DFT results

According to GGA-PBEsol, the (010) surface of MgIn2 in C2/m (8.7 Å film) has an average distance from each atom to its closest neighbor of 3.170 Å, a vertical distance between the film's topmost and bottommost nuclei of 6.572 Å and a minimum interatomic distance of 3.147 Å. At the GGA-PBE level, the (010) surface of Cd3Zn2Se4Te in Cm (4.3 Å film) shows an average distance from each atom to its closest neighbor of 2.512 Å, a vertical distance between the film's topmost and bottommost nuclei of 3.261 Å and a minimum interatomic distance of 2.400 Å. At the GGA-PBEsol level, the (110) surface of AuAgZn2 in Fm-3m (6.6 Å film) shows an average distance from each atom to its closest neighbor of 2.689 Å, a vertical distance between the film's topmost and bottommost nuclei of 4.673 Å and a minimum interatomic distance of 2.662 Å. At the PBE+D3(BJ) level, a sheet of NbWS2Se2 in Cm (2 layers) shows an average distance from each atom to its closest neighbor of 2.463 Å, a z_max − z_min of the atomic positions of 9.334 Å and an average interlayer spacing of 6.059 Å. At the GGA-PBEsol level, the (11-20) face of wurtzite ZnTe in #186 (film 6.4 angstroms in thickness) shows an average distance from each atom to its closest neighbor of 2.578 Å, a vertical distance between the film's topmost and bottommost nuclei of 4.612 Å and a minimum interatomic distance of 2.558 Å. According to GGA-PBEsol, an isolated sheet of Ge1 O2 Sn1 has an average distance from each atom to its closest neighbor of 1.983 Å, a z_max − z_min of the atomic positions of 2.704 Å and an average nearest-neighbor distance around Ge (CN = 3) of 1.940 Å. According to LDA, the (10-11) face of rhombohedral Cu4 Pt1 in #166 (film 4.5 angstroms in thickness) has an average distance from each atom to its closest neighbor of 2.403 Å, a vertical distance between the film's topmost and bottommost nuclei of 3.563 Å and a minimum interatomic distance of 2.354 Å. According to GGA-PBEsol, the (100) surface of Ag2AlGaAs2I2 in C2 (9.2 Å film) has an average distance from each atom to its closest neighbor of 2.495 Å, a vertical distance between the film's topmost and bottommost nuclei of 8.154 Å and a minimum interatomic distance of 2.361 Å. According to GGA-PBEsol, the (001) surface of Ba2ZnO3 in C2/c (18.7 Å film) has an average distance from each atom to its closest neighbor of 2.170 Å, a vertical distance between the film's topmost and bottommost nuclei of 17.45 Å and a minimum interatomic distance of 1.919 Å. At the GGA-PBE level, the (010) face of orthorhombic Co1 Ge1 Ni1 Si1 in #31 (film 10.7 angstroms in thickness) shows an average distance from each atom to its closest neighbor of 2.325 Å, a vertical distance between the film's topmost and bottommost nuclei of 9.902 Å and a minimum interatomic distance of 2.276 Å. According to GGA-PBEsol, the (11-20) face of rhombohedral Al1 As1 Ga1 Sb1 in #160 (film 6.3 angstroms in thickness) has an average distance from each atom to its closest neighbor of 2.508 Å, a vertical distance between the film's topmost and bottommost nuclei of 4.919 Å and a minimum interatomic distance of 2.436 Å. According to PBE+D3(BJ), an isolated sheet of monoclinic Hf2 S2 Se4 Zr1 in #8 (1L) has an average distance from each atom to its closest neighbor of 2.601 Å, a z_max − z_min of the atomic positions of 3.259 Å, a lattice parameter along the a axis of 3.704 Å and a b of 19.22 Å. According to LDA, the (11-20) surface of Ga4AlP2As3 in R3m (5.9 Å film) has an average distance from each atom to its closest neighbor of 2.373 Å, a vertical distance between the film's topmost and bottommost nuclei of 4.481 Å and a minimum interatomic distance of 2.300 Å. At the GGA-PBE level, the (001) face of C49 ZrSi2 (film 5.5 angstroms in thickness) shows an average distance from each atom to its closest neighbor of 2.543 Å, a vertical distance between the film's topmost and bottommost nuclei of 3.860 Å and a minimum interatomic distance of 2.372 Å. At the GGA-PBE level, the (010) surface of Nb2AsP in Pc (14.5 Å film) shows an average distance from each atom to its closest neighbor of 2.535 Å, a vertical distance between the film's topmost and bottommost nuclei of 13.65 Å and a minimum interatomic distance of 2.401 Å. At the GGA-PBEsol level, the (11-20) face of trigonal Al1 As3 Ga1 In1 in #156 (film 6.2 angstroms in thickness) shows an average distance from each atom to its closest neighbor of 2.481 Å, a vertical distance between the film's topmost and bottommost nuclei of 4.856 Å and a minimum interatomic distance of 2.437 Å. According to GGA-PBEsol, the (100) face of tetragonal Ge2 Hf3 in #127 (film 10.6 angstroms in thickness) has an average distance from each atom to its closest neighbor of 2.680 Å, a vertical distance between the film's topmost and bottommost nuclei of 9.204 Å and a minimum interatomic distance of 2.587 Å. According to GGA-PBE, the (010) face of orthorhombic Cr1 O4 Ti1 in #65 (film 13.0 angstroms in thickness) has an average distance from each atom to its closest neighbor of 1.881 Å, a vertical distance between the film's topmost and bottommost nuclei of 12.27 Å and a minimum interatomic distance of 1.797 Å. According to PBE+D3(BJ), an isolated sheet of monoclinic S1 Sb6 Te8 in #12 (2L) has an average distance from each atom to its closest neighbor of 2.981 Å, a z_max − z_min of the atomic positions of 17.34 Å and an average interlayer spacing of 9.969 Å. At the GGA-PBEsol level, the (100) face of tetragonal Pb1 Se5 Sn4 in #139 (film 6.3 angstroms in thickness) shows an average distance from each atom to its closest neighbor of 2.837 Å, a vertical distance between the film's topmost and bottommost nuclei of 4.150 Å and a minimum interatomic distance of 2.703 Å. According to GGA-PBE, the (110) surface of ZnCdO2 in P4/mmm (6.9 Å film) has an average distance from each atom to its closest neighbor of 2.196 Å, a vertical distance between the film's topmost and bottommost nuclei of 4.804 Å and a minimum interatomic distance of 2.089 Å. At the GGA-PBE level, the (100) face of orthorhombic Cd4 Te5 Zn1 in #44 (film 9.2 angstroms in thickness) shows an average distance from each atom to its closest neighbor of 2.741 Å, a vertical distance between the film's topmost and bottommost nuclei of 7.526 Å and a minimum interatomic distance of 2.618 Å. At the GGA-PBE level, a (010) slab of Ga1 Si1 Ti2 (around 10 Å in thickness, indices relative to the ordered structure's axes, outermost Ga exchanged for Cd) shows an average distance from each atom to its closest neighbor of 2.608 Å, a z_max − z_min of the atomic positions of 10.95 Å and a substituent–host nearest-neighbor distance in the film of 2.885 Å. According to GGA-PBEsol, the (100) face of orthorhombic O4 Ru1 Ti1 in #65 (film 6.4 angstroms in thickness) has an average distance from each atom to its closest neighbor of 1.873 Å, a vertical distance between the film's topmost and bottommost nuclei of 5.890 Å and a minimum interatomic distance of 1.828 Å. At the GGA-PBEsol level, the (100) face of monoclinic Hf1 O4 Ti1 in #12 (film 10.1 angstroms in thickness) shows an average distance from each atom to its closest neighbor of 1.938 Å, a vertical distance between the film's topmost and bottommost nuclei of 8.440 Å and a minimum interatomic distance of 1.875 Å. At the GGA-PBE level, a (001) slab of Cr1 P1 (~9 Å thick, outermost P replaced by Sb) shows an average distance from each atom to its closest neighbor of 2.373 Å, a z_max − z_min of the atomic positions of 9.411 Å and a substituent–host nearest-neighbor distance in the film of 2.745 Å. At the GGA-PBEsol level, the (010) face of orthorhombic Al3 As2 Sb1 in #44 (film 6.2 angstroms in thickness) shows an average distance from each atom to its closest neighbor of 2.489 Å, a vertical distance between the film's topmost and bottommost nuclei of 4.590 Å and a minimum interatomic distance of 2.453 Å. At the GGA-PBEsol level, the (11-20) surface of Ni3Ge2 in P-6m2 (3.9 Å film) shows an average distance from each atom to its closest neighbor of 2.364 Å, a vertical distance between the film's topmost and bottommost nuclei of 2.251 Å and a minimum interatomic distance of 2.333 Å. At the GGA-PBEsol level, the (010) surface of CdTaVO6 in Cm (5.5 Å film) shows an average distance from each atom to its closest neighbor of 1.817 Å, a vertical distance between the film's topmost and bottommost nuclei of 5.682 Å and a minimum interatomic distance of 1.637 Å. According to GGA-PBEsol, the (100) surface of TlInBi2 in Pmma (7.2 Å film) has an average distance from each atom to its closest neighbor of 3.355 Å, a vertical distance between the film's topmost and bottommost nuclei of 5.118 Å and a minimum interatomic distance of 3.264 Å. According to GGA-PBE, the (101) face of tetragonal In1 La2 Ni2 in #127 (film 5.2 angstroms in thickness) has an average distance from each atom to its closest neighbor of 2.554 Å, a vertical distance between the film's topmost and bottommost nuclei of 4.056 Å and a minimum interatomic distance of 2.421 Å. According to GGA-PBE, the (110) surface of TiVSi4 in F222 (6.1 Å film) has an average distance from each atom to its closest neighbor of 2.460 Å, a vertical distance between the film's topmost and bottommost nuclei of 5.240 Å and a minimum interatomic distance of 2.434 Å.